DFT results

BiCuOS in P4/nmm by rev-vdW-DF2 => volume 16.1 Å³/atom
MoMgTeO6 in P2_12_12, #18, (001)-oriented surface by r2SCAN+rVV10 => ionization potential 8.19 eV
Ag2BiCu4O8 in P2/m by r2SCAN => largest atomic moment 0.52 μB, magnetisation 0.00 T, size of the spin polarisation at Fermi level 0.00 %, lead of parallel spins over the best other order -12 meV per magnetic atom
ScLu4Gd3H8O8 in P-4m2, #115 by r2SCAN => shear modulus 79 GPa, Young's modulus 200 GPa